Task: estimate the CCSD(T)-corrected RPA+rSE//r2SCAN+rVV10 result for Mo(CO)6 on amorphous SiO2 with 4.1 OH/nm² (0.69 intact molecules per nm²) (remark: not checked against measurements; the cluster correction is less sure than usual; one small patch, and a learned potential made the glass; the surface is metastable, as it has a lower form).
Answer: E_ads (negative for stable adsorption) -0.68 eV

Q: What does rev-vdW-DF2//r2SCAN+rVV10 give for 1,2,4-triazole adsorbed on Si(100)-(2×1), with one OH and one H on each dimer, and every OH on the same side of the row (0.85 intact molecules per nm²) (remark: not checked against measurements)?
A: The E_ads (negative for stable adsorption) is -0.84 eV.

Task: estimate the ωB97M-V//r2SCAN+rVV10 result for BCl3 adsorbed on amorphous Al2O3 with 7.2 F per nm² (coverage 0.90 per nm², intact) (remark: not checked against measurements; partly dissociated, with a bond stretched by over 18%; one small patch, and a learned potential made the glass; the surface is metastable, as it has a lower form; at best metastable, as a reacted form is lower in r2SCAN+rVV10; a bond of the surface opens).
Answer: E_ads (negative for stable adsorption) -1.50 eV